Simulation summary

## cubic AlBaBiO₆Pb (F4̄3m)
r²SCAN results
atomic volume: 13.1 A^3/atom

## BaCu2P2 (I4/mmm), (100) surface, 7.9 Å film
r²SCAN results
WF: 3.66 eV

## tetragonal Al₂GaIn₂N₅ (I4̄m2), neutral Al_In, 50-atom cell, chemical potentials of the pure elements
WC results
remark: doubtful: it includes the strain energy of another functional's geometry
energy of formation: -3.14 eV

## (110)-oriented monoclinic Hf₄NO surface (P2₁/c), film thickness 9.3 Å
mBEEF results
remark: doubtful: it includes the strain energy of another functional's geometry
surface energy per unit area: 2.15 J/m²

## tetragonal Ni₄PdPt₃ (P4mm)
HSE06 results
remark: doubtful: the cells may be in different spin or electronic states, so their differences needn't come from the stated change
DOS near EF (about ±0.2 eV): 0.418 states/eV per atom
near-EF spin polarization: -41.68 %
largest on-site spin moment: 1.268 μ_B

## (010)-oriented orthorhombic CdHg₄SeTe₄ surface (Imm2), film thickness 4.6 Å
TM results
E_vac − E_CBM: 4.01 eV

## Sr3Ir4Sn4 (I-42m), neutral Ir-on-Sn antisite, 33-atom cell, from the pure elements
HSE06 results
remark: doubtful: it includes the strain energy of another functional's geometry
energy of formation: 1.57 eV

## triclinic CGe₁₅ (P1)
SCAN results
DOS near EF (about ±0.4 eV): 0.068 states/eV per atom

## triclinic Pt₄S₃Se₃Te₂ (P1), Bi_Te (site 1 of 2), 1 in every 4 substituted
rVV10 results
DOS near EF (about ±0.4 eV): 0.391 states/eV per atom

## tetragonal MgSc₄Zr (P4/mmm)
WC results
DOS near EF (about ±0.2 eV): 1.529 states/eV per atom

## SrIrRhO6 (P312)
r2SCAN+rVV10 results
DOS near EF (about ±0.4 eV): 0.507 states/eV per atom
near-EF spin polarization: 28.40 %
largest on-site spin moment: 0.841 μ_B

## Mg2ZnN2 (I4/mmm)
r²SCAN results
ΔEf: -0.61 eV atom⁻¹

## (100)-oriented orthorhombic In₃Se₂ surface (Fdd2), film thickness 9.1 Å
HSE06 results
theoretical band gap: 0.00 eV

## (010)-oriented monoclinic CrMnO₆Y₂ surface (P2₁/c), film thickness 8.5 Å
PBEsol results
remark: not the ground state
magnetic moment: 0.70 μ_B/atom

## monoclinic InIrO₄ (P2/c), neutral V_In, 24-atom cell, chemical potentials of the pure elements
PBEsol results
energy of formation: 4.47 eV

## V3WAl2C2 (P3m1), Nb substituting for V (site 3 of 3), 1 in 12
r2SCAN+rVV10 results
DOS near EF (about ±0.4 eV): 0.540 states/eV per atom

## monoclinic AlAs₄In₇P₄ (Cm)
HSE06 results
theoretical largest eigenvalue gap in the neighborhood of the Fermi level: 0.915 eV
theoretical E_LUMO − E_HOMO: 0.915 eV

## tetragonal Nb₂Ti (I4/mmm)
PBEsol results
DOS near EF (about ±0.2 eV): 1.779 states/eV per atom
mean Fermi speed: 3.208 10⁵ m/s

## tetragonal Fe₂Hf₃In (P4/mmm)
PET-OMat-S (machine-learned potential) results
C44: 42.93 GPa
Poisson's ratio νH in the Hill approximation: 0.309
isotropic aggregate VP: 3.933 km/s
aggregate shear-wave velocity VS: 2.069 km/s
θD from the mean sound velocity: 264.2 K

## (112̄0)-oriented hexagonal IrMn₂N surface (P6̄m2), film thickness 4.0 Å
PBEsol results
remark: doubtful: the cell isn't fully relaxed
surface energy per unit area: 3.34 J/m²

## Bi2AsTe (R-3m), neutral He interstitial, 32-atom cell, from the pure elements
rMS-RPBEl results
remark: doubtful: it includes the strain energy of another functional's geometry
energy of formation: 1.15 eV

## (010)-oriented monoclinic CuScSrTe₃ surface (P2₁/m), film thickness 6.3 Å
r2SCAN+rVV10 results
surface energy per unit area: 0.78 J/m²

## monoclinic LaP₄ScY₂ (P2/m), Si_P (next to 1 La, 2 Sc and 3 Y), 1 in every 16 substituted
HSE12s results
DOS near EF (about ±0.4 eV): 0.171 states/eV per atom

## (110)-oriented tetragonal Mg₃SnZn₂ surface (P4/mmm), film thickness 11.7 Å
BEEF-vdW results
WF: 4.07 eV

## monoclinic CsSiTe₃ (Cc), Bi_Te (site 2 of 6), 1 in every 24 substituted
MS0 results
net spin magnetic moment per cell: 1.002 μ_B
largest on-site spin moment: 0.336 μ_B

## trigonal CrMo₂ (P3̄m1)
SOGGA results
ΔEf: 0.09 eV atom⁻¹

## orthorhombic CaSb₂Zn₂ (Amm2)
v2-sregTM results
DOS near EF (about ±0.4 eV): 0.126 states/eV per atom

## (110)-oriented orthorhombic AuB₂Zr₂ surface (Cmmm), film thickness 12.2 Å
r2SCAN+SOC results
WF: 3.39 eV

## trigonal Ba₂Rh (P3̄m1), neutral V_Ba (site 1 of 3), supercell size: 36 atoms
r²SCAN results
DOS near EF (about ±0.4 eV): 0.610 states/eV per atom

## hexagonal N₂SeZr₂ (P6₃/mmc), Si_N, 1 in every 16 substituted
r²SCAN results
ΔE_sub: 6.69 eV

## cubic HfWZn₄ (F4̄3m), neutral Hf_Zn, 24-atom cell, chemical potentials of the pure elements
LDA results
remark: doubtful: it includes the strain energy of another functional's geometry
energy of formation: 0.66 eV

## tetragonal Ni₉TaZn₂ (P4/mmm), Ga_Zn, 1 in every 8 substituted
PBEsol results
DOS near EF (about ±0.4 eV): 0.954 states/eV per atom
near-EF spin polarization: -26.47 %
net spin magnetic moment per cell: 6.744 μ_B
largest on-site spin moment: 0.387 μ_B